Computed values

Calculations on electron transport in orthorhombic VGaO₄ (Cmcm, #63) with HSE06 + spin-orbit coupling yield a Seebeck coefficient at 600 K (doping 1e+18 per cm³) of -848 μV/K, a Seebeck coefficient at 600 K (doping 1e+19 per cm³) of -650 μV/K, a Seebeck coefficient at 600 K (doping 1e+20 per cm³) of -452 μV/K and a Seebeck coefficient at 600 K (doping 1e+21 per cm³) of -258 μV/K.
With HSE06 + spin-orbit coupling, we obtain for holes in Cu2MgSiTe3S (Cm) a highest power factor over relaxation time (with a coefficient of at least 100 microvolt per K, 300 K) of 6.3 ×10¹⁰ W/(m K² s).